Calculated properties

## Al₂Y₄La, slab model of the (112̄0) surface, thickness: approx. 8 Å, indexing: ordered cell, substitution: Ga for outermost Al
HSE12 results
calculated bandgap: 0.0 eV

## orthorhombic SnZrS₄ [No. 26], freestanding sheet, 1L nanosheet
HSE06+D3 results
calculated bandgap: 1.2 eV

## triclinic La₄SrBa₃N₄Se₄ [No. 1]
sX-LDA results
calculated bandgap: 1.7 eV

## trigonal In₄P₂AsSb(112̄0) [No. 156], 8.6 Å thick film
HISS results
calculated bandgap: 1.9 eV